DFT results

Calculations on CdZnSe2 (P-4m2, tetragonal) (light: sun, lifetime: 1, gap: HSE06, bands: semilocal) with AMSET (on r2SCAN's bands) yield a μe in the photovoltaic cell of 448.5 cm²/(V s) and a hole mobility μp in the solar cell of 34.0 cm²/(V s).